{"compound": "V3SeI7", "space_group": "P1", "method": "r²SCAN+U+rVV10", "electron effective mass m* [m_0]": 4.30}
{"compound": "Ni3CuC (nickel copper carbide)", "space_group": "Pm-3m, No. 221", "method": "DFT (r2SCAN)", "density of states at the Fermi level [per eV per atom]": 0.56}
{"compound": "AgCoPO4", "space_group": "I-4", "method": "r²SCAN+U", "Pugh's ductility index (B/G)": 5.38, "longitudinal speed of sound [km s⁻¹]": 4.76, "S-wave velocity VS [km s⁻¹]": 1.84, "mean acoustic wave velocity [km s⁻¹]": 2.08, "Debye temperature (ΘD) [K]": 255, "minimum lattice thermal conductivity [W m⁻¹ K⁻¹]": 0.79}
{"compound": "RhPt3Sb8 (rhodium platinum antimonide)", "space_group": "R-3, No. 148", "method": "DFT (r2SCAN)", "number of 4d electrons per rhodium atom in filled states": 8.4, "DOS-weighted average of E − EF over occupied Rh 4d states [eV]": -2.49, "number of 5d electrons per platinum atom in filled states": 9.0, "DOS-weighted average of E − EF over occupied Pt 5d states [eV]": -3.71, "number of 5s electrons per antimony atom in filled states": 1.7, "DOS-weighted average of E − EF over occupied Sb 5s states [eV]": -9.20}